DFT results

According to DFT-r2SCAN, Y2Cu4AlGe3 [P-4m2] has an absorption cross section per unit volume of a small sphere in water from 400 to 700 nm of 15 μm²/μm³ and an absorption cross section per unit volume of a small sphere in water from 700 to 1350 nm of 7.4 μm²/μm³.
According to DFT-r2SCAN, Ca5 Mg1 [P4/mmm] has an absorption cross section per unit volume of a small sphere in water from 400 to 700 nm of 71 μm²/μm³ and an absorption cross section per unit volume of a small sphere in water from 700 to 1350 nm of 5.0 μm²/μm³.
According to DFT-r2SCAN, Sr6Ag5In [Immm] has an absorption cross section per unit volume of a small sphere in water from 400 to 700 nm of 34 μm²/μm³ and an absorption cross section per unit volume of a small sphere in water from 700 to 1350 nm of 10 μm²/μm³.
According to DFT-r2SCAN, Ag4 Y1 [I4/m] has an absorption cross section per unit volume of a small sphere in water from 400 to 700 nm of 20 μm²/μm³ and an absorption cross section per unit volume of a small sphere in water from 700 to 1350 nm of 4.2 μm²/μm³.